DFT results

Ti8MoWCo6 [I4/mmm, tetragonal] by r2SCAN (remark: doubtful: a missing or small moment may come from starting with too little spin, or none) → cell volume per atom 13.7 Å3/atom
Ti4InPbN2 [P-6m2, hexagonal] by r²SCAN-L → cell volume per atom 14.9 Å3/atom
Mo8Ni [I4/mmm] by LDA (remark: doubtful: it includes the strain energy of another functional's geometry) → E_f 0.13 eV atom⁻¹
Co4Al3Ni3 [P3m1, trigonal] by PET-OMat-S (machine-learned potential) (remark: without LO-TO splitting) → highest optical phonon frequency at Γ 362 cm^-1